Compound & Space group & System & Theory & Remark & Result \\
\hline
reaction Mo((CH3)3CN)2(N(CH3)2)2* → Mo((CH3)3CN)2(N(CH3)2)* + N(CH3)2* on Mo(110) precovered with 3.4 C2H5 per nm² & - & A = 1.75 nm² & RPBE//rev-vdW-DF2 & the layer rearranges into a higher form than its reference, and a lower one may exist; the barrier may be too high, as the path starts above the reactants' lowest state; the reactant is unbound in this method, so this means little; the top lies below the separated reactants or products & activation barrier from the adsorbed reactant -0.31 eV \\
non-crystalline InGaZnO$_4$ formed by cooling at 270 kelvin per picosecond & - & O atom (bonded to 1 In, 1 Ga and 2 Zn; 3.09 Å from the defect) at interstitial H (charge -1; as H on metal; nearest metals Ga at 1.6 Å, Zn at 2.3 Å, Zn at 2.5 Å, In at 3.1 Å and Ga at 3.1 Å) & DFT (r2SCAN) & not checked against measurements; a learned potential made the glass; usually not the lowest form at this charge; without the cell's charged background, about 0.2 eV higher per unit of positive charge; with the core hole its sign may differ & initial-state O 1s binding-energy shift (relative to its element's mean in the defect-free film) 0.00 eV; initial-state O 1s binding-energy shift (relative to the same atom without the defect) -0.05 eV \\
β-SiC & - & Cr substitutional on Si (CrSi), neutral defect with 2 unpaired electrons, concentration 1 × 10²⁰ cm⁻³ & r2SCAN + T-matrix and Boltzmann transport & this method missed its lab check; leaves out scattering by the defect's spin or reorientation & mean phonon-defect scattering rate from the force-constant change alone (2 THz) 0.056 ns⁻¹; mean phonon-defect scattering rate from the force-constant change alone (3 THz) 0.29 ns⁻¹; mean phonon-defect scattering rate from the force-constant change alone (4 THz) 0.98 ns⁻¹; mean phonon-defect scattering rate from the force-constant change alone (6 THz) 6.2 ns⁻¹; mean phonon-defect scattering rate from the force-constant change alone (8 THz) 49 ns⁻¹; mean phonon-defect scattering rate from the force-constant change alone (12 THz) 33 ns⁻¹ \\
the reaction RuCl4* + Al* → RuCl3* + AlCl* on Ru(0001) & - & - & r2SCAN+rVV10//rev-vdW-DF2 & this method puts whole depositions too far uphill & reaction energy (each species adsorbed separately) -0.05 eV \\
MeOH adsorbed on α-cristobalite SiO2(101) with 4.9 single silanols per nm² & - & molecular adsorbate, areal density 0.61 nm⁻² & RPBE-D3//r2SCAN+rVV10 & the same calculation in r2SCAN+rVV10 missed its lab check & adsorption energy (negative if bound) -0.67 eV \\
180° domain wall on the (10$\bar{1}$0) plane in wurtzite AlP & - & zigzag IDB*, -3% biaxial strain in the c-plane & r2SCAN+rVV10 & - & mean bond length of Al (inside a domain) 2.335 Å; mean bond length of Al (at the wall) 2.324 Å; mean bond length of Al (at the moving wall's transition state) 2.306 Å \\
perovskite CaTiO3 with 2 La for Ca and 2 Al for Ti in 8 formula units & - & one quasi-random cell, stress-free, space group P1, pseudocubic axes a ≤ b ≤ c & DFT (LDA) & not checked against measurements & lattice constant a 3.766 Å; lattice constant b 3.766 Å; lattice constant c 3.777 Å; volume per formula unit 53.58 Å³ \\
aqueous-phase Si–H bond breaking induced by F⁻ in the SiH(SiH$_3$)$_2$–H cluster representing Si & - & no further explicit waters, etchant at 1 mol/L & LC-ωPBE-D3(BJ)/SMD//B3LYP-D4 & this method missed its lab check; with so few waters the separated reactants lie too high, so the etchant seems too reactive & Gibbs energy of the reactant complex relative to the separated reactants (25 °C) 17.6 kJ/mol; Gibbs energy of the product complex relative to the separated reactants (25 °C) 75.8 kJ/mol \\
gas-phase ion-pair formation e⁻ + Si2 → Si⁺ + Si⁻ + e⁻ & - & parent molecule: disilicon & PBE0-D3(BJ)//ωB97X-D3(BJ) & not checked against measurements & thermochemical threshold energy at 0 K 10.09 eV \\
HfSiO4 & I41/amd & W migration by the interstitial mechanism, path: the lowest for long-range travel along one line, charge +2 & DFT (PBEsol) & the supercell may bias an open shell's anisotropy; not checked against measurements & slope of the migration barrier with tensile biaxial strain in the (001) plane -135 meV/%; slope of the migration barrier with tensile strain under uniaxial stress along [100] (minimum over orientations) -75 meV/%; slope of the migration barrier with tensile strain under uniaxial stress along [100] (maximum over orientations) -52 meV/% \\
substitutional Cl at the O site in a-InGaZnO with In:Ga:Zn = 4:2:3 & - & host O site with Ga/Zn/Zn/In neighbours originally at 1.82/1.97/2.02/2.26 Å, E$_F$ at CB minimum, w.r.t. ½Cl$_2$ and ½O$_2$ & DFT (r2SCAN) & a learned potential made the glass; not checked against measurements; one site in one model; in a larger cell the conduction band may take its electrons; includes a lasting rearrangement of the glass & formation energy (charge -1) 3.48 eV \\
Sn(NMe2)4 adsorbed on bare monoclinic HfO2(-111) & - & coverage 0.76 per nm², intact & RPBE-D3//r2SCAN+rVV10 & not checked against measurements & adsorption energy (negative if bound) -2.68 eV \\